Formula  Symmetry  Theory  Result
Nb3Rh2As2  Pmc2_1  r2SCAN+rVV10  net moment 0.00 μB/atom
YThAu2InSn  P-4m2  r²SCAN  shear modulus 41 GPa; Young's modulus 106 GPa